aqueous speciation reaction [PtCl(OH)3(H2O)2] + Cl⁻ + H⁺ = [PtCl2(OH)2(H2O)2] + H2O
functional: PBE0-D3(BJ)/SMD//B3LYP-D4 with no outer waters and a literature proton hydration energy
remark: not checked against measurements, and ωB97M-V/SMD's mean absolute error on binding constants is 8.1 log units
log_10 K (25 °C): 14.5

reaction [Ge(OH)5]⁻ + C2H2O4 ⇌ [Ge(C2O4)(OH)3(H2O)]⁻ + H2O in aqueous solution, ligand, in any protonation state: oxalate
functional: LC-ωPBE-D3(BJ)/SMD//B3LYP-D4 with no outer waters
remark: not checked against measurements, and ωB97M-V/SMD's mean absolute error on binding constants is 8.1 log units
log_10 K (25 °C): 12.4

the aqueous equilibrium [Zr(OH)2(H2O)6]²⁺ + C3H4O4 ⇌ [Zr(C3H3O4)(OH)(H2O)5]²⁺ + 2 H2O, ligand, in any protonation state: malonate
functional: PBE0-D3(BJ)/SMD//B3LYP-D4 with no outer waters
remark: not checked against measurements, and ωB97M-V/SMD's mean absolute error on binding constants is 8.1 log units
log_10 K (25 °C): 4.8

ligand substitution in aqueous medium ([WO2(OH)2(H2O)2] + C4H6O5 ⇄ [WO(C4H4O5)(OH)2] + 3 H2O), ligand, in any protonation state: L-malate
functional: ωB97M-V/SMD//B3LYP-D4 with 12 explicit outer waters
remark: not checked against measurements, and ωB97M-V/SMD's mean absolute error on binding constants is 1.8 log units
log_10 K (25 °C): 4.9
standard molar Gibbs energy of reaction at 25 °C: -28.2 kJ/mol

ligand substitution in aqueous medium ([WO2(OH)2(H2O)2] + C2H4O3 ⇄ [WO(C2H2O3)(OH)2(H2O)] + 2 H2O), ligand, in any protonation state: glycolate
functional: r2SCAN-D4/SMD//B3LYP-D4 with no outer waters
remark: not checked against measurements, and ωB97M-V/SMD's mean absolute error on binding constants is 8.1 log units
log_10 K (25 °C): 5.4

conversion of [Sb(OH)3] to [Sb(C2H6O7P2)(OH)(H2O)2] by uptake of one C2H8O7P2 molecule in water, ligand, in any protonation state: 1-hydroxyethane-1,1-diphosphonate
functional: r2SCAN-D4/SMD//B3LYP-D4 with 12 explicit outer waters
remark: not checked against measurements, and ωB97M-V/SMD's mean absolute error on binding constants is 1.8 log units
log_10 K (25 °C): 2.9

[Hf(OH)2(H2O)6]²⁺ + C3H4O4 = [Hf(C3H2O4)(H2O)6]²⁺ + 2 H2O (aqueous), ligand, in any protonation state: malonate
functional: ωB97M-V/SMD//B3LYP-D4 with no outer waters
remark: not checked against measurements, and ωB97M-V/SMD's mean absolute error on binding constants is 8.1 log units
log_10 K (25 °C): 6.7
standard molar Gibbs energy of reaction at 25 °C: -38.2 kJ/mol

complexation reaction [MoO4]²⁻ + C2H4O2 = [MoO3(C2H3O2)(OH)]²⁻ in water, ligand, in any protonation state: acetate
functional: r2SCAN-D4/SMD//B3LYP-D4 with no outer waters
remark: not checked against measurements, and ωB97M-V/SMD's mean absolute error on binding constants is 8.1 log units
log_10 K (25 °C): -2.3

aqueous speciation reaction [Ta(C2O4)(OH)3(H2O)] + C2H2O4 = [TaO(C2HO4)(C2O4)(H2O)2] + H2O, ligand, in any protonation state: oxalate
functional: r2SCAN-D4/SMD//B3LYP-D4 with no outer waters
remark: not checked against measurements, and ωB97M-V/SMD's mean absolute error on binding constants is 8.1 log units
log_10 K (25 °C): -3.6

aqueous equilibrium [VOCl(OH)(H2O)3]⁺ + Cl⁻ + H⁺ ⇌ [VOCl2(H2O)3]⁺ + H2O
functional: LC-ωPBE-D3(BJ)/SMD//B3LYP-D4 with no outer waters and a literature proton hydration energy
remark: not checked against measurements, and ωB97M-V/SMD's mean absolute error on binding constants is 8.1 log units
log_10 K (25 °C): -1.0

aqueous complexation reaction [TiO(OH)4]²⁻ + C2H4O3 = [TiO(C2H2O3)(OH)2]²⁻ + 2 H2O, ligand, in any protonation state: glycolate
functional: DLPNO-CCSD(T)/CBS//B3LYP-D4 plus ωB97M-V/SMD solvation with no outer waters
remark: not checked against measurements, and ωB97M-V/SMD's mean absolute error on binding constants is 8.1 log units
log_10 K (25 °C): 16.3

conversion of [MoO2(OH)2(H2O)] to [MoO2(H2PO4)(OH)(H2O)2] by uptake of one H3PO4 molecule in water, ligand, in any protonation state: phosphate
functional: ωB97M-V/SMD//B3LYP-D4 with 12 explicit outer waters
remark: not checked against measurements, and ωB97M-V/SMD's mean absolute error on binding constants is 1.8 log units
log_10 K (25 °C): 2.9
standard molar Gibbs energy of reaction at 25 °C: -16.4 kJ/mol

aqueous speciation reaction [Sb(OH)3] + C4H6O6 = [Sb(C4H4O6)(OH)(H2O)] + H2O, ligand, in any protonation state: L-tartrate
functional: r2SCAN-D4/SMD//B3LYP-D4 with no outer waters
remark: not checked against measurements, and ωB97M-V/SMD's mean absolute error on binding constants is 8.1 log units
log_10 K (25 °C): 2.6

aqueous equilibrium [MoO3(OH)]⁻ + C4H6O6 ⇌ [MoO2(C4H4O6)(OH)(H2O)]⁻, ligand, in any protonation state: L-tartrate
functional: ωB97M-V/SMD//B3LYP-D4 with no outer waters
remark: not checked against measurements, and ωB97M-V/SMD's mean absolute error on binding constants is 8.1 log units
log_10 K (25 °C): 2.8
standard molar Gibbs energy of reaction at 25 °C: -16.2 kJ/mol

ligand substitution in aqueous medium ([Sn(OH)4(H2O)2] + C6H8O7 ⇄ [Sn(C6H6O7)(OH)2(H2O)2] + 2 H2O), ligand, in any protonation state: citrate
functional: r2SCAN-D4/SMD//B3LYP-D4 with 12 explicit outer waters
remark: not checked against measurements, and ωB97M-V/SMD's mean absolute error on binding constants is 1.8 log units
log_10 K (25 °C): 4.7

the aqueous equilibrium [Si(H3SiO4)(OH)3] + H4SiO4 ⇌ [Si(H3SiO4)2(OH)2] + H2O, ligand, in any protonation state: silicate
functional: LC-ωPBE-D3(BJ)/SMD//B3LYP-D4 with no outer waters
remark: not checked against measurements, and ωB97M-V/SMD's mean absolute error on binding constants is 8.1 log units
log_10 K (25 °C): 1.4

the aqueous equilibrium [WO2(OH)2(H2O)2] + C9H7NO ⇌ [WO2(C9H6NO)(OH)(H2O)] + 2 H2O, ligand, in any protonation state: 8-hydroxyquinolinate
functional: ωB97M-V/SMD//B3LYP-D4 with 12 explicit outer waters
remark: not checked against measurements, and ωB97M-V/SMD's mean absolute error on binding constants is 1.8 log units
log_10 K (25 °C): 8.5
standard molar Gibbs energy of reaction at 25 °C: -48.8 kJ/mol

[SnF5(OH)]²⁻ + HF ⇌ [SnF6]²⁻ + H2O in water
functional: ωB97M-V/SMD//B3LYP-D4 with 12 explicit outer waters plus a DLPNO-CCSD(T) correction found without them
remark: not checked against measurements, and ωB97M-V/SMD's mean absolute error on binding constants is 1.8 log units
log_10 K (25 °C): 2.8

the aqueous equilibrium [Ti(OH)4(H2O)2] + C2H8O7P2 ⇌ [TiO(C2H6O7P2)(H2O)3] + 2 H2O, ligand, in any protonation state: 1-hydroxyethane-1,1-diphosphonate
functional: ωB97M-V/SMD//B3LYP-D4 with 12 explicit outer waters
remark: not checked against measurements, and ωB97M-V/SMD's mean absolute error on binding constants is 1.8 log units
log_10 K (25 °C): 14.0
standard molar Gibbs energy of reaction at 25 °C: -79.6 kJ/mol

conversion of [MoO2(OH)2(H2O)] to [MoO2(C2H3O2)(OH)(H2O)2] by uptake of one C2H4O2 molecule in water, ligand, in any protonation state: acetate
functional: LC-ωPBE-D3(BJ)/SMD//B3LYP-D4 with no outer waters
remark: not checked against measurements, and ωB97M-V/SMD's mean absolute error on binding constants is 8.1 log units
log_10 K (25 °C): -2.0

ligand substitution in aqueous medium ([Ti(OH)4(H2O)2] + C4H6O6 ⇄ [Ti(C4H4O6)(OH)2(H2O)2] + 2 H2O), ligand, in any protonation state: L-tartrate
functional: LC-ωPBE-D3(BJ)/SMD//B3LYP-D4 with no outer waters
remark: not checked against measurements, and ωB97M-V/SMD's mean absolute error on binding constants is 8.1 log units
log_10 K (25 °C): 11.7

the aqueous equilibrium [Hf(OH)4(H2O)2] + C3H4O4 ⇌ [Hf(C3H2O4)(OH)2(H2O)3] + H2O, ligand, in any protonation state: malonate
functional: LC-ωPBE-D3(BJ)/SMD//B3LYP-D4 with no outer waters
remark: not checked against measurements, and ωB97M-V/SMD's mean absolute error on binding constants is 8.1 log units
log_10 K (25 °C): 9.1

aqueous speciation reaction [Ta(O2)(OH)3(H2O)2] + H2O2 = [Ta(O2)2(OH)(H2O)3] + H2O, ligand, in any protonation state: peroxide
functional: ωB97M-V/SMD//B3LYP-D4 with 12 explicit outer waters plus a DLPNO-CCSD(T) correction found without them
remark: not checked against measurements, and ωB97M-V/SMD's mean absolute error on binding constants is 1.8 log units
log_10 K (25 °C): 8.1

aqueous speciation reaction [WO2(OH)2(H2O)2] + Cl⁻ + H⁺ = [WO2Cl(OH)(H2O)2] + H2O
functional: PBE0-D3(BJ)/SMD//B3LYP-D4 with 12 explicit outer waters
remark: not checked against measurements, and ωB97M-V/SMD's mean absolute error on binding constants is 1.8 log units
log_10 K (25 °C): -2.9